We ran DFT-r2SCAN on HfZrTaCu (space group I4/mmm) (remark: doubtful: the cell and its end members may not have kept one structure) and found that its energy of mixing ΔE_mix (reference states: HfZr2Cu and HfTa2Cu, both in space group P4/mmm) is 37.96 meV/atom.